Calculated properties

delta-Cr, (001) surface, film thickness 6.2 Å; LDA; work function 5.0 eV [measured: Cr (Im-3m): work function = 4.4 eV (polycrystal, preferred literature value)]
MgSc₂Hf in No. 166, (10-10) surface, film thickness 4.6 Å; HSE; work function 3.5 eV
Ni₃Sn in No. 194, (10-10) surface, film thickness 13.6 Å; vdW-DF3-opt2; work function 4.7 eV
Pt7Ag5 in C2/m, (001) surface, 13.7 Å film; r²SCAN; work function 5.3 eV